Computed values

1. underdense amorphous InGaZnO$_{4}$ of density 5.24 g/cm³, O atom (bonded to 2 In and 1 Ga; 3.19 Å from the defect) at interstitial H (charge +1; as a hydroxyl; nearest metals Ga at 2.5 Å, Zn at 2.5 Å, Zn at 2.9 Å, In at 3.1 Å and In at 3.4 Å): LAK on r²SCAN geometries (remark: such values missed their lab check; a learned potential made the glass) C_Q(¹⁷O) 4.31 MHz